formula & system & theory & remark & result \\
\hline
bare Mo(110) & Mo(CO)6 adsorbed on a full inhibitor layer of HCOOH (bound by HCOOH → CHO2* + ½ H2; 7.2 per nm²), 1.54 nm² cell & r2SCAN+rVV10 & - & nearest-neighbour distance from the molecule's C to inhibitor H 2.56 Å; height of the precursor's Mo relative to the undisturbed layer's topmost non-H atom 4.2 Å; net Bader charge on the adsorbed molecule -0.02 e \\
clean TiN(100) surface & bis(tert-butylimido)bis(dimethylamido)molybdenum adsorbed on a full inhibitor layer of butanal (bound by butanal → C4H7O* + ½ H2; 5.6 per nm²), lateral cell area: 1.78 nm² & r2SCAN+rVV10 & its electronic state is in doubt & nearest-neighbour distance from the molecule's C to inhibitor H 2.62 Å; height of the precursor's Mo relative to the undisturbed layer's topmost non-H atom 2.6 Å; net Bader charge on the adsorbed molecule 0.01 e \\
bare Ru(0001) & bis(2,4-dimethylpentadienyl)ruthenium adsorbed on a full inhibitor layer of acetic acid (bound by AcOH → C2H3O2* + ½ H2; 7.6 per nm²), less one molecule per cell,, 1.57 nm² cell & r2SCAN+rVV10 & - & nearest-neighbour distance from the molecule's C to inhibitor H 2.63 Å; height of the precursor's Ru relative to the undisturbed layer's topmost non-H atom 3.6 Å; net Bader charge on the adsorbed molecule 0.01 e \\
amorphous Si3N4 with 4.3 NH2 and 4.3 NH per nm² & (cyclopentadienyl)tris(dimethylamido)hafnium adsorbed on a full inhibitor layer of acetic acid (bound by AcOH + NH2* → C2H3O2* + NH3; 4.3 per nm²), 1.16 nm² cell & r2SCAN+rVV10 & one patch of a glass that a learned potential made; the slab has a lower form & nearest-neighbour distance from the molecule's C to inhibitor H 2.58 Å; height of the precursor's Hf relative to the undisturbed layer's topmost non-H atom 2.1 Å; net Bader charge on the adsorbed molecule 0.03 e \\
amorphous SiO2 with 4.1 OH per nm² & tetrakis(dimethylamido)titanium adsorbed on a full inhibitor layer of bis(dimethylamino)dimethylsilane (bound by SiMe2(NMe2)2 + H* → SiC4H12N* + C2H7N; 2.1 per nm²), 1.45 nm² cell & r2SCAN+rVV10 & one patch of a glass that a learned potential made; the slab has a lower form & nearest-neighbour distance from the molecule's C to inhibitor H 2.75 Å; height of the precursor's Ti relative to the undisturbed layer's topmost non-H atom 2.1 Å; net Bader charge on the adsorbed molecule 0.00 e \\